First-principles data

formula, symmetry, system, theory, atomic volume [Å³ per atom]
CeSnO₄, "P4/mmm, #123", -3% biaxial strain parallel to (001), SevenNet-l3i5 (machine-learned potential), 12
K₂NaH₃F₆, "C2/m, #12", -, DFT-r2SCAN, 15
CaIn₂PbBr₆, "R3, #146", -, DFT-r2SCAN, 37
Sn6S5Se, C2/m, -, PBEsol0, 24